First-principles data

Within r2SCAN, O_i defect in amorphous In-Ga oxide, cation ratio In:Ga = 2:1 (defect charge state -1, O forming 2.11, 2.13 and 2.26 Å bonds with In) (remark: a learned potential made the glass; a lower form of another sort isn't counted) is found to have an atoms-in-molecules (AIM) charge on that oxygen atom of -0.99 e.

Within r2SCAN, O_i defect in amorphous Ga-Zn oxide, cation ratio Ga:Zn = 5:1 (charge -1, with O bonded to Zn at 1.97 Å, Ga at 2.01 Å, Zn at 2.04 Å) (remark: a learned potential made the glass) is found to have an atoms-in-molecules (AIM) charge on that oxygen atom of -0.95 e.

O_i defect in amorphous Ga-Zn oxide, cation ratio Ga:Zn = 2:1 (defect charge state -1, O forming 1.81, 1.93 and 2.01 Å bonds with Ga) was studied in r2SCAN (remark: a learned potential made the glass), where its atoms-in-molecules (AIM) charge on that oxygen atom equals -1.33 e.

Within r2SCAN, interstitial O in amorphous InGaZnO4 (charge -1, with O bonded to Ga at 1.92 Å, In at 2.36 Å, In at 2.36 Å) (remark: a learned potential made the glass) is found to have an atoms-in-molecules (AIM) charge on that oxygen atom of -1.07 e.

Within r2SCAN, interstitial O in amorphous In-Ga-Zn-O with an In:Ga:Zn atomic ratio of 4:1:1 (defect charge state -1, O forming 2.19, 2.20 and 2.24 Å bonds with In) (remark: a learned potential made the glass) is found to have an atoms-in-molecules (AIM) charge on that oxygen atom of -0.92 e.

O_i defect in amorphous In-Ga oxide, cation ratio In:Ga = 1:1 (charge -1, bonds r(Ga–O) = 2.04 Å and 2.06 Å, r(In–O) = 2.31 Å) was studied in r2SCAN (remark: a learned potential made the glass), where its atoms-in-molecules (AIM) charge on that oxygen atom equals -0.82 e.